Crystal, Space group, Theory, Remark, ΔH_mix relative to Cd₅STe₄ (Cm) and Cd₅SSe₄ (Cm) [meV atom⁻¹]
Cd5STeSe3, Pm, DFT (LDA), doubtful: it includes the strain energy of another functional's geometry, 6.406